adsorbate layer of NO on Mo3Si(110) with Si termination, slab cell with a surface area of 1.35 nm²; rev-vdW-DF2; Φ at 0.7 adsorbates per nm²: 4.92 eV; average net Bader charge on each adsorbate at 0.7 nm^-2: -0.48 e; Φ at 3.0 adsorbates per nm²: 5.34 eV; average net Bader charge on each adsorbate at 3.0 nm^-2: -0.45 e; Φ at 5.9 adsorbates per nm²: 5.60 eV; average net Bader charge on each adsorbate at 5.9 nm^-2: -0.44 e
V3GeN (space group Cmcm), r2SCAN structure, axes a < c < b; PBEsol + Boltzmann transport with a constant mean free path (remark: the same calculation in r2SCAN missed its lab check; a lower, magnetic state may exist; a component's sign depends on the scattering that is assumed); ordinary Hall coefficient for B ∥ a and ωcτ ≪ 1 at 295 K (RH < 0 for electrons): 1.07 ×10⁻¹⁰ m³/C; weak-field ordinary Hall coefficient at 295 K with the magnetic field along the b axis: -0.964 ×10⁻¹⁰ m³/C; ordinary weak-field Hall coefficient at 295 K with the field along the c axis (negative for electron-like carriers): -2.56 ×10⁻¹⁰ m³/C; direction-averaged ordinary low-field Hall coefficient RH at 295 K (negative for electrons): -0.818 ×10⁻¹⁰ m³/C
unimolecular decomposition of FeI(CO)4(g) to Fe(CO)4(g) and I(g); r²SCAN-D4//ωB97X-D3(BJ) (remark: not checked against measurements; a ground state's spin is unsure); energy required to break the bond at T = 0 K: 2.19 eV
I-covered RuAl(110) at a coverage of 1.0 I atoms/nm², starting from the clean surface, removal of one surface atom as Ru(g), 1.00 nm² slab cell; RPBE//r²SCAN+rVV10 (remark: not checked against measurements; an upper bound; its electronic state is in doubt; r2SCAN+rVV10's magnetism here may be an artefact); lowest removal energy found among the sites, with any ligands supplied by the surface: 6.76 eV
Re substituting for Mo at the Σ3 (111)[1-10] symmetric tilt grain boundary in bcc Mo, areal density of 1 Re per 0.17 nm² of interface, extension normal to the interface at 0 K, in-plane cell vectors frozen, 30-site bicrystal, minimum width 4.5 Å, interfaces 14 Å apart, strain relative to the Re-free bicrystal length, tensile stress positive; PBEsol; tensile stress at 18% strain: 37.7 GPa
post-reactive complex for Ir(CH2CHCH2)(CO)3 + SiH4 → Ir(SiH3)(CO)3 + CH3CHCH2 (silylation, gas phase), spin singlet; ωB97M-V//ωB97X-D3(BJ) (remark: not checked against measurements); H_rel (298 K, separated reactants as zero): -107.1 kJ mol⁻¹
amorphous phase of In-Ga-Zn-O with 4:2:3 cation stoichiometry, O atom (bonded to 2 In and 1 Ga at 1.86 to 2.18 Å), non-defective cell, melt-quench realization 5; r²SCAN (remark: such values missed their lab check; a learned potential made the glass; the sign means little, as η is near 1); electric quadrupole coupling constant C_Q of the O-17 nucleus: 2.31 MHz; electric field gradient asymmetry parameter: 0.94
surface step AlH(N(CH3)3)* → AlH* + N(CH3)3* on the Al/Co-terminated CoAl(110) surface; rev-vdW-DF2 (remark: this method missed its lab check; further bonds break past the saddle); forward barrier Ea,fwd, referenced to the adsorbed reactant: 1.22 eV
bare ruthenium(0001), reaction CHO2* → CHO* + O* at a full inhibitor layer of HCOOH (bound by HCOOH → CHO2* + ½ H2; 7.6 per nm²), in-plane cell area 1.57 nm²; RPBE//r²SCAN+rVV10 (remark: r2SCAN+rVV10 missed its lab check on layers' densities and losses; the products may lie far above their lowest places); heat of reaction at the DFT energy level (ΔE), to adsorbed products: 2.12 eV
amorphous MoO3 with 4.1 OH per nm² (a model of molybdenum's native oxide), reaction O-H* + Hf(NMe2)4 → O-Hf(NMe2)3* + HNMe2 (Hf(NMe2)4 = tetrakis(dimethylamido)hafnium), 1.46 nm² cell, gas at 10 Pa; transition-state theory on HSE06-D3(BJ)//r²SCAN+rVV10 (remark: r2SCAN+rVV10 missed its lab check on sticking probabilities; a structure isn't fully relaxed; an electron probably moves on adsorption; an upper limit; its electronic state is in doubt; no saddle was found; one patch of a glass that a learned potential made; the path was followed in a higher electronic state); log10 of net reaction events per site per second at 150 °C, disregarding competing reactions: 4.1; log10 of net reaction events per site per second at 250 °C, disregarding competing reactions: 4.1; log10 of net reaction events per site per second at 350 °C, disregarding competing reactions: 4.0; log10 of net reaction events per site per second at 450 °C, disregarding competing reactions: 4.0
1T-HfS2 monolayer, free-standing, with adjacent upper-face and lower-face S vacancies at minimum separation and one Fe atom; HSE06+rVV10 on r²SCAN+rVV10 geometries (remark: not checked against measurements; assumes that the spin changes freely); trans-sheet penetration energy barrier measured from the as-landed position: 2.05 eV
vacuum-separated ZrO2 (101) slab containing 8 cation planes and constructed from the non-centrosymmetric orthorhombic structure (space group Pca2_1), polar c direction, ε∥ = +3% (biaxial), both faces bare; r²SCAN+rVV10 (remark: not checked against measurements; it may have no barrier to the lower form; only metastable); effective coordination number (ECoN) of cation layer 7 from the positive polar face: 5.5; effective coordination number (ECoN) of cation layer 8 from the positive polar face: 4.7
methylated amorphous SiO2 (a model of SiOCH), with 2.8 Si-CH3 and 1.4 OH per nm², reaction O-H* + Ru(EtCp)2 → O-Ru(EtCp)* + EtCpH (Ru(EtCp)2 = bis(ethylcyclopentadienyl)ruthenium) at a full inhibitor layer of butyltrihydroxysilane (bound by Si(nBu)(OH)3 → SiC4H11O3* + H*; 2.8 per nm²), less one molecule per cell,, 1.45 nm² cell; r²SCAN+rVV10 (remark: one patch of a glass that a learned potential made; the slab may have a lower form); transition-state H–C distance (reacting atoms): 1.46 angstrom; transition-state Ru–O distance (reacting atoms): 2.21 angstrom; transition-state O–H distance (reacting atoms): 1.21 angstrom; transition-state Ru···C separation, minimum of 5 reacting pairs: 2.35 angstrom; reacting ruthenium–carbon distance at the transition state, longest of 5: 3.65 angstrom
an isolated pair of neutral Ti and As atoms, lowest electronic state found, classical scattering by the repulsive part of the potential, by centre-of-mass energy; scalar-relativistic ωB97M-V (remark: not checked against measurements); MTCS at 100 eV: 3.82 Å²; MTCS at 300 eV: 2.30 Å²; MTCS at 1000 eV: 1.15 Å²; MTCS at 3000 eV: 0.576 Å²
polar Pca2₁ phase of HfO2 with 3.12 cat.% Ca and compensating vacancies on 1.56% of O sites, single-domain (001) epitaxial film at +3% in-plane biaxial strain, single Hf31CaO63 SQS, 1 ∥ long axis, 3 ∥ polarization defined relative to the fluorite phase; LDA (remark: not checked against measurements); piezoelectric tensor component e33: -2.29 C m⁻²; piezoelectric tensor component e31: -3.02 C m⁻²; piezoelectric tensor component e32: -1.95 C m⁻²; piezoelectric tensor component e15: -0.63 C m⁻²; piezoelectric tensor component e24: 0.37 C m⁻²
amorphous In-Ga-Zn oxide (In:Ga:Zn = 2:2:1), In atom (bonded to 5 O; to 4 O without the defect; 2.96 Å from the defect) at interstitial H (charge -1; as a hydroxyl; nearest metals Zn at 2.6 Å, In at 2.7 Å, In at 2.8 Å, In at 3.0 Å and Ga at 3.2 Å); LAK on r²SCAN geometries (remark: such values missed their lab check, which had only other elements; a learned potential made the glass; metals trap two of the electrons, and in HSE06 such forms are almost never as stable as charge +1; includes a lasting rearrangement of the glass); ¹¹⁵In C_Q: -151 MHz
amorphous indium gallium zinc oxide (In:Ga:Zn = 3:1:2 in atomic ratio) with interstitial hydrogen, average over samples; HISS (remark: a learned potential made the glass; not checked against measurements); (+1/-1) transition level below the conduction band minimum (most stable site for each charge state, hydride only for charge -1): -0.65 eV
OH⁻ attack on Ge(SiH3)3–H (molecular model of SiGe) in water with rupture of the Ge–H bond, 1 M etchant, +3 explicit H2O, direct reaction, no adduct formed; r²SCAN-D4/SMD//B3LYP-D4 (remark: this method missed its lab check; ωB97M-V's barriers for Ge and SiGe are far above those from measured etch rates); largest free energy barrier at 25 °C measured from the reactants or any preceding minimum: 113.0 kJ mol⁻¹; log10 of the Eyring rate constant per bond (s⁻¹) at 25 °C and 1 M etchant: -7.0
ZrNiSb (space group Pnma), structure optimized with r2SCAN, axes chosen so that c > a > b; HSE06 + Boltzmann transport with a constant mean free path (remark: the same calculation in r2SCAN missed its lab check); ordinary Hall coefficient for B ∥ a and ωcτ ≪ 1 at 295 K (RH < 0 for electrons): 4.99 ×10⁻¹⁰ m³/C; weak-field ordinary Hall coefficient at 295 K with the magnetic field along the b axis: 4.22 ×10⁻¹⁰ m³/C; ordinary weak-field Hall coefficient at 295 K with the field along the c axis (negative for electron-like carriers): 2.12 ×10⁻¹⁰ m³/C; direction-averaged ordinary low-field Hall coefficient RH at 295 K (negative for electrons): 3.77 ×10⁻¹⁰ m³/C
the gas-phase ion-pair formation e⁻ + LaMe2 → LaMe⁺ + CH3⁻ + e⁻; PBE0-D3(BJ)//ωB97X-D3(BJ) (remark: not checked against measurements); thermochemical threshold Eth(0 K): 7.98 eV
β-gallium(III) oxide, point defect Vac_O, 3-fold Ga-coordinated O site, mean distance 1.91 Å, total magnetic moment 1 μB for q = +1 and 0 μB for q = 0, metastable configuration for q = 0; DD-r²SCAN (remark: one charge is never the lowest (negative U); the host also self-traps holes; such barriers missed their lab check, and real ones can be far lower); Eb (Marcus), hole capture, q = 0: 0.94 eV
the gas-phase dissociative ionization e⁻ + Rh(thd)(CO) → Rh(thd)⁺ + CO + 2 e⁻, thd: 2,2,6,6-tetramethyl-3,5-heptanedionato; B2GP-PLYP-D3(BJ)//ωB97X-D3(BJ) (remark: not checked against measurements); thermochemical threshold Eth(0 K): 9.22 eV
diamond cubic silicon, point defect Pt_i, charge +1, spin 1/2, about C2h symmetry, nucleus: Si with 4 Si at 2.32 to 2.36 Å, 2.32 Å from the atom with the most spin, mean of 2 alike; HSE06 (remark: probably depends on the cell's size; the isotropic part lacks core polarization); ²⁹Si HFC Axx (principal value of smallest magnitude): 3.01 MHz; ²⁹Si principal hyperfine coupling constant (intermediate in magnitude): 4.98 MHz; ²⁹Si HF tensor principal value Aii (largest in magnitude): 5.61 MHz
TiCl4 adsorbed on 4H-SiC(0001), with one H on each top Si atom, coverage 1.02 per nm², intact; CCSD(T)-corrected RPA+rSE//r²SCAN+rVV10 (remark: not checked against measurements; the cluster correction is less sure than usual); adsorption energy, negative when adsorption is favourable: -0.30 eV